{"formula": "m-hafnium oxide", "case": "Ca(Hf)–H(i), charge 0, spin 1/2, about C1 symmetry, nucleus: Hf with 7 O at 2.05 to 2.28 Å, 2.12 Å from the atom with the most spin", "xc": "DD-PBE0 on HSE06 geometries", "remark": "this charge is never the stable one; the isotropic part lacks core polarization", "¹⁷⁷Hf Fermi contact hyperfine interaction [MHz]": -15.8, "¹⁷⁷Hf anisotropic hyperfine parameter b (A∥ = a + 2b) [MHz]": -0.62}